Calculated properties

- WMoGe2Si2 [C2/m], (100) surface, 8.1 Å film: PBE specific surface energy 1.8 J m⁻²
- tetragonal YAgTe2 [No. 113], (100) facet, 3.5 Å film: MACE-MPA-0 (machine-learned potential) specific surface energy 0.4 J m⁻²
- fcc Ir [Fm-3m], (110) surface, 8.1 Å film: optB88-vdW (remark: doubtful: it includes the strain energy of another functional's geometry) specific surface energy 3.1 J m⁻²
- Hf4Al2CN [P-3m1], (11-20) surface, 8.0 Å film: PBE (remark: doubtful: it includes the strain energy of another functional's geometry) specific surface energy 2.2 J m⁻²
- FeSi-type osmium monosilicide [No. 198], (001) facet, 4.7 Å film: PET-OMat-S (machine-learned potential) specific surface energy 2.4 J m⁻²
- orthorhombic titania (TiO2) [No. 62], (001) facet, 4.5 Å film: Buckingham (force field) specific surface energy 0.7 J m⁻²; vs experimental value: TiO2 (rutile, P42/mnm): mean surface energy 2.2 J/m² (anhydrous surface)
- monoclinic CoNiAl2 [No. 4], (100) facet, 13.8 Å film: PBE specific surface energy 1.8 J m⁻²
- Pt2GeSi [Pmn21], (100) surface, 3.6 Å film: PBE (remark: doubtful: it includes the strain energy of another functional's geometry) specific surface energy 1.0 J m⁻²